Simulation summary

r²SCAN predicts that RaAg2GeS4 [I-42m] has an electron density-of-states effective mass of 0.23 m0, a NC (300 K) of 2.7e+18 cm⁻³, a gap to the next-higher conduction band of 2.20 eV, a hole effective mass of 0.65 m0, a valence band DOS mass of 0.64 m0 and a Nv at 300 K of 1.3e+19 cm⁻³.
r2SCAN+rVV10 gives K2Ag2TeSe4 [#12] a CIE 1976 lightness of 72, a CIELAB red-green coordinate a* of -3, a CIELAB yellow-blue coordinate b* of -1 and a CIELAB chroma of 3.